Computed values

When Sb on Te's site in Ag2ZnGeTe4 (space group I-4) is calculated with the study of a defect (r2SCAN+rVV10, along one configuration coordinate), the RT width of the acceptor PL band is 0.15 eV.
We ran the study of a defect (r2SCAN, along one configuration coordinate) on a Ni atom occupying a Cu lattice site (Ni_{Cu}) in copper vanadium selenide (space group P-43m) and found that its RT width of the acceptor PL band is 0.14 eV.